DFT results

crystal, space group, case, theory, remark, result
α-cristobalite SiO₂(101) surface with 4.9 single silanol groups per nm², -, "Hf atom (in Cl3HfMgO; bonded to O and 3 Cl) of the adsorbed product of the step Mg-O-H* + HfCl4 → Mg-O-HfCl3* + HCl (earlier: MgCp2 binds at O-H and loses Cp as CpH, then H2O replaces the grafted group's Cp with OH, releasing CpH), adsorbate coverage of 0.61 per nm²", PBEsol ΔSCF on r2SCAN+rVV10 geometries, not checked against measurements; the product may have lower forms; less sure for a transition metal in a compound, Hf 4f7/2 binding energy shift relative to Hf bonded to 4 Cl in gas-phase HfCl₄ -1.66 eV
gaseous TiCl3(OH)⁻, -, "doublet, anion of: trichloro(hydroxo)titanium", ωB97X-D3(BJ), -, Ti partial atomic charge (Hirshfeld) 0.31 e; least positive Hirshfeld partial charge among the chlorine atoms -0.36 e; maximum Cl partial atomic charge (Hirshfeld) -0.33 e; hydroxo ligand Hirshfeld charge q(OH) -0.25 e; Hirshfeld spin on Ti 0.90; lowest Hirshfeld spin population (N_α − N_β) on one Cl atom 0.02
gas-phase reaction AlH2(NHMe) → AlH + MeNH2, -, -, transition-state theory on ωB97M(2)//PBE0-D3(BJ), not checked against measurements; the program warned about an electronic state, log10 k∞ (s⁻¹) at 200 °C -18.7; log10 k∞ (s⁻¹) at 300 °C -13.1; log10 k∞ (s⁻¹) at 400 °C -9.1
interstitial oxygen in low-density amorphous InGaZnO₄ (4.75 g/cm³), -, "charge 0, as a peroxide ion, with O bonded to Zn at 1.95 Å, In at 2.15 Å, and O bonded to Zn at 2.12 Å, In at 2.29 Å, In at 2.31 Å", r2SCAN, a learned potential made the glass, distance between the two bonded oxygen atoms 1.532 Å; harmonic frequency of the defect's highest localized mode with the host clamped 810 1/cm; mean q_Bader of that O -0.70 e
tungsten (W), Im3̄m, under [211] uniaxial tensile stress, r2SCAN, -, smallest tungsten–tungsten separation at maximum stress between atoms that were neighbours at zero strain 2.67 Å; d_max(W–W) at peak stress over the neighbour pairs of the undeformed lattice 3.49 Å
monoclinic HfO2, P21/c, "Al on Hf's site, charge +1, spin 1, about C1 symmetry, nucleus: O with 3 Hf at 2.14 to 2.20 Å, 2.6 Å from the atom with the most spin", HSE06, "a lower, rearranged state exists", net p-electron spin within the atom's projector augmented-wave sphere 0.633 electrons
"otherwise clean Si(001)-2×1, strained by +3.0% in its plane", -, "reaction H* + H* → H2(g) (recombinative desorption) at neighbouring atoms of two dimers in one row (Si-H and Si-H), 2.51 nm² cell", transition-state theory on HSE06-D3(BJ)//r2SCAN+rVV10, r2SCAN+rVV10 missed its lab check on barriers; a bare dimer is flat rather than buckled in some state; on this stretched face a flat dimer may be lower, "log k (base 10, s⁻¹), 400 °C -2.5; log k (base 10, s⁻¹), 600 °C 1.3; log k (base 10, s⁻¹), 800 °C 3.7; log k (base 10, s⁻¹), 1000 °C 5.3"
elementary step Ta((CH₃)₃CNH)(NH)* → Ta(NH)* + (CH₃)₃CNH* over ε-TaN(101̄1) with N termination, -, -, RPBE//rev-vdW-DF2, -, "E_TS − E_IS, with the adsorbed reactant as initial state 0.87 eV"
In_Sn in free-standing puckered monolayer SnSe, -, -, rev-vdW-DF2, such values missed their lab check, (+/-) defect level above the top of the valence band 0.29 eV; (+/-) defect level below the bottom of the conduction band 0.72 eV; CTL (+1/-1) w.r.t. vacuum -4.24 eV
H loss from adsorbed CH₂C(CH)NH₂ to give CH₂C(C)NH₂* and H* on β-Mo₂N(001) with Mo/N termination, -, -, rev-vdW-DF2, not checked against measurements; the program warned about an electronic state, "energy change of the surface reaction, each species adsorbed on its own -0.06 eV"
the reaction Ru(EtCp)2* + H* → Ru(EtCp)* + EtCpH* on Ru(0001), -, EtCpH: 1-ethylcyclopentadiene, harmonic transition-state theory on RPBE//rev-vdW-DF2, "the path may rise further; only an estimate, as no saddle converged", "log10 of the forward rate constant in site⁻¹ s⁻¹ at 200 °C and unit coverages -5.9; log10 of the forward rate constant in site⁻¹ s⁻¹ at 300 °C and unit coverages -2.7; log10 of the forward rate constant in site⁻¹ s⁻¹ at 400 °C and unit coverages -0.4; log₁₀(k_−1/s⁻¹), reverse step, per site with θ = 1 for each reacting adsorbate, T = 300 °C -10.4"
amorphous indium gallium zinc oxide with an atomic ratio of In:Ga:Zn = 1:3:6, -, "O atom (neighbours Ga at 1.82 Å (which has 4 O), Zn at 1.95 Å (4 O), Zn at 1.99 Å (4 O); 2.77 Å from the defect) at an O vacancy (charge +2; the missing O was bonded to 1 In, 2 Ga and 1 Zn; nearest metals Zn at 2.3 Å, In at 2.6 Å, Ga at 2.8 Å, Ga at 2.9 Å and Ga at 3.1 Å)", HSE06 ΔSCF on r2SCAN geometries, "not checked against measurements; a learned potential made the glass; without the cell's charged background, about 0.2 eV higher per unit of positive charge", O 1s BE shift vs. mean O BE of the defect-free film 0.17 eV
reaction MoO₂Cl₂* + Al* → MoO₂Cl* + AlCl* on the Mo(321) surface, -, -, rev-vdW-DF2, "this method missed its lab check; the barrier may be too low, as DFT didn't follow the whole path", activation energy E_a (reference: reactants adsorbed separately) 0.64 eV
copper (Cu), Fm3̄m, "free-standing 0.61 nm diameter [100] nanowire, periodic cell of 9 atoms, current parallel to the wire, at 300 K", r2SCAN, not checked against measurements, ballistic conductance at -0.2 eV relative to the Fermi level 3.34 G₀; ballistic conductance at -0.1 eV relative to the Fermi level 4.82 G₀; ballistic conductance at +0.1 eV relative to the Fermi level 5.98 G₀; ballistic conductance at +0.2 eV relative to the Fermi level 6.01 G₀
"aqueous conversion of [Ga(C4H5O6)(H2O)5]²⁺ (octahedral, singlet, ligand bound by 1 carboxyl O, protonated at alcohol O ×2 and carboxyl O) to [Ga(C4H5O6)(H2O)4]²⁺ (octahedral, singlet, ligand bound by 1 alcohol OH and 1 carboxyl O, protonated at alcohol O, carboxyl O and coordinated alcohol O)", -, "balanced by liquid water; ligand, in any protonation state: L-tartrate", ωB97M-V/SMD//B3LYP-D4 with no outer waters, not checked against measurements, ΔG°(25 °C) 4.7 kJ/mol
amorphous indium gallium zinc oxide with an atomic ratio of In:Ga:Zn = 2:1:1, -, "O atom (bonded to 1 In, 1 Ga and 1 Zn; 3.82 Å from the defect) at interstitial H (charge -1; as a hydroxyl; nearest metals In at 2.6 Å, Zn at 2.6 Å, In at 2.6 Å, In at 2.6 Å and Zn at 2.7 Å)", LAK on r2SCAN geometries, "such values missed their lab check; a learned potential made the glass; it may ionize in a larger cell; metals trap two of the electrons, and in HSE06 such forms are almost never as stable as charge +1", ¹⁷O quadrupole coupling constant (C_Q) 5.29 MHz